First-principles data

With MVS, we obtain for intermetallic La₂Pd₂In (100) (P4/mbm) (11.7 Å film) a work function of 2.71 eV.

Calculations on SnGe₂Se₆ (C2/c) with GGA-PBEsol yield a hole mass (harmonic mean over directions) of 0.361 m_e.